Simulation summary

Within r2SCAN+rVV10, the reaction [C6H5N]H* + MoO2Cl2 → [C6H5N]MoO2Cl* + HCl at a full inhibitor layer of aniline (bound by aniline → C6H6N* + H*; 1.4 per nm²) on dried non-crystalline SiO2 featuring exposed, strained Si sites and free OH groups at an areal density of 1.4 nm⁻² (in-plane cell area 1.45 nm²) (remark: one patch of a glass that a learned potential made; the slab has a lower form) is found to have a reacting H-Cl distance at the transition state of 1.51 Å, a reacting Mo-N distance at the transition state of 2.07 Å, a reacting N-H distance at the transition state of 1.38 Å and a reacting Mo-Cl distance at the transition state of 3.45 Å.
Within r2SCAN+rVV10, the reaction O-H* + MoO2Cl2 → O-MoO2Cl* + HCl at a full inhibitor layer of pyridine (bound by pyridine → pyridine*; 0.9 per nm²) on amorphous Al2O3 with 7.2 OH/nm² (in-plane cell area 1.11 nm²) (remark: one patch of a glass that a learned potential made; the slab has a lower form) is found to have a reacting H-Cl distance at the transition state of 1.49 Å, a reacting Mo-O distance at the transition state of 1.90 Å, a reacting O-H distance at the transition state of 1.27 Å and a reacting Mo-Cl distance at the transition state of 3.04 Å.